r2SCAN+rVV10 run on Sc5Os2In4 (Pbam, #55) finished: modulus of rigidity = 50 GPa, Young's modulus (Y) = 128 GPa
DFT-r2SCAN run on Be4Al4C2Se3S3 (Pmm2, #25) finished: modulus of rigidity = 68 GPa, Young's modulus (Y) = 168 GPa
DFT-r2SCAN run on K2NaFeF6 (Fm-3m) finished: modulus of rigidity = 29 GPa, Young's modulus (Y) = 74 GPa
r2SCAN+U run on AlTiBO5 (P-1, #2) finished: modulus of rigidity = 105 GPa, Young's modulus (Y) = 262 GPa
r2SCAN+U run on CuCrO2 (R-3m, #166) finished: modulus of rigidity = 57 GPa, Young's modulus (Y) = 155 GPa
DFT-r2SCAN run on pyrochlore KTaO3 finished: modulus of rigidity = 92 GPa, Young's modulus (Y) = 226 GPa [expt.: KTaO3 (Pm-3m): shear modulus 124 GPa, Young's modulus 316 GPa]
DFT-r2SCAN run on NdTiTaO6 (Pna21, #33) finished: modulus of rigidity = 96 GPa, Young's modulus (Y) = 245 GPa
DFT-r2SCAN run on face-centered cubic Au finished: modulus of rigidity = 19 GPa, Young's modulus (Y) = 53 GPa [expt.: shear modulus 28.5 GPa (polycrystal, hard-drawn), Young's modulus 79 GPa (annealed)]
DFT-PBEsol run on Pd4Ag3Zn (R-3m, #166) finished: modulus of rigidity = 53 GPa, Young's modulus (Y) = 142 GPa
r2SCAN+rVV10 run on SbSe (P21/m, #11) finished: modulus of rigidity = 13 GPa, Young's modulus (Y) = 33 GPa
r2SCAN+rVV10 run on 3R delafossite YCuO2 finished: modulus of rigidity = 36 GPa, Young's modulus (Y) = 98 GPa
DFT-r2SCAN run on Ba2CrOsO6 (Fm-3m, #225) finished: modulus of rigidity = 107 GPa, Young's modulus (Y) = 266 GPa
r2SCAN+rVV10 run on Cs2RbBiTe3 (Pnma, #62) finished: modulus of rigidity = 3 GPa, Young's modulus (Y) = 8 GPa
DFT-r2SCAN run on Ba8Be24O31 (P-6, #174) finished: modulus of rigidity = 79 GPa, Young's modulus (Y) = 198 GPa
DFT-r2SCAN run on Ba3Nb3O6(BO3)2 (P-62m) finished: modulus of rigidity = 45 GPa, Young's modulus (Y) = 121 GPa
DFT-r2SCAN run on HfZrAl5Si (Imm2, #44) finished: modulus of rigidity = 88 GPa, Young's modulus (Y) = 209 GPa
DFT-r2SCAN run on Mg2TiWN4 (I-4m2, #119) finished: modulus of rigidity = 189 GPa, Young's modulus (Y) = 454 GPa
r2SCAN+U run on Cr2F5 (C2/c, #15) finished: modulus of rigidity = 33 GPa, Young's modulus (Y) = 81 GPa
r2SCAN+rVV10 run on defect chalcopyrite CdGa2Te4 finished: modulus of rigidity = 18 GPa, Young's modulus (Y) = 46 GPa
r2SCAN+rVV10 run on Th2CBr2 (R-3m) finished: modulus of rigidity = 22 GPa, Young's modulus (Y) = 56 GPa
r2SCAN+U run on Cu2Ta4O11 (C2221, #20) finished: modulus of rigidity = 40 GPa, Young's modulus (Y) = 111 GPa
DFT-r2SCAN run on Ti2B2N (R-3m, #166) finished: modulus of rigidity = 214 GPa, Young's modulus (Y) = 509 GPa
DFT-r2SCAN run on Na4Li8Sn3Bi (Pm-3m, #221) finished: modulus of rigidity = 19 GPa, Young's modulus (Y) = 46 GPa
DFT-r2SCAN run on Co4PtGa5 (R-3m) finished: modulus of rigidity = 66 GPa, Young's modulus (Y) = 175 GPa
DFT-r2SCAN run on NaCaCu2H6 (Fm-3m, #225) finished: modulus of rigidity = 47 GPa, Young's modulus (Y) = 118 GPa
r2SCAN+rVV10 run on Ti2P4O13S (P1, #1) finished: modulus of rigidity = 49 GPa, Young's modulus (Y) = 118 GPa
DFT-r2SCAN run on W6Fe7 mu phase finished: modulus of rigidity = 112 GPa, Young's modulus (Y) = 286 GPa
DFT-r2SCAN run on Ni2BeSi (Fm-3m) finished: modulus of rigidity = 80 GPa, Young's modulus (Y) = 215 GPa
DFT-r2SCAN run on NiPt3S4 (P42/m, #84) finished: modulus of rigidity = 52 GPa, Young's modulus (Y) = 140 GPa
DFT-r2SCAN run on BaW6Br3Cl11 (P21) finished: modulus of rigidity = 3 GPa, Young's modulus (Y) = 8 GPa
DFT-PBEsol run on Nb2VGe2 (P4/mbm, #127) finished: modulus of rigidity = 104 GPa, Young's modulus (Y) = 263 GPa
DFT-r2SCAN run on ThCoGe (Pnma, #62) finished: modulus of rigidity = 58 GPa, Young's modulus (Y) = 144 GPa